Simulation summary

Crystal & Functional & Remark & Migration barrier of the interstitial C (along [001]) [eV] & Migration barrier of the interstitial C (along [2-30]) [eV] \\
\hline
C diffusion along the Σ13 (320)[001] symmetric tilt grain boundary in fcc Cu & RPBE & the same calculation in r2SCAN missed its lab check & 0.65 & 1.10 \\